At the r2SCAN ΔSCF on r2SCAN+rVV10 geometries level, a surface N atom (bonded to 3 Si; 2.0 Å below the adsorbate-free surface's top heavy atom; N-Si 1.76 to 1.77 Å) beside intact adsorbed O3 on bare β-Si3N4(10-10) (coverage 0.76 per nm²) (remark: its lab check passed, but had no case like this; a bond of the surface opens) shows a N 1s binding energy (referenced to the vacuum level of the adsorbate-free surface, calibrated to one measured line) of 403.56 eV, a ΔBE(N 1s) vs. the substrate peak of 0.05 eV, an initial-state N 1s chemical shift referenced to the substrate signal of 0.24 eV and a final-state contribution to the N 1s core-level shift relative to the substrate peak of -0.19 eV.